First-principles data

crystal; space group; system; method; remark; result
Ca2CuN2; C2/m; -; r2SCAN+rVV10; -; calculated bandgap energy 0.31 eV
rhombohedral Ge1 Mg2 O6 Sn1; No. 146; -; LDA; doubtful: it includes the strain energy of another functional's geometry; MgGeO3–MgSnO3 mixing energy (R-3 endmembers as reference) 11.28 meV atom⁻¹
rhombohedral pentacopper silicide; No. 155; in the Cu5Ge lattice; PBEsol; -; D(E) averaged from about 0.2 eV below to about 0.2 eV above EF 0.293 states/eV per atom
rhombohedral Cd1 Mg3 Se3 Te1; No. 160; -; mTASK; -; CBM effective mass 0.27 m_0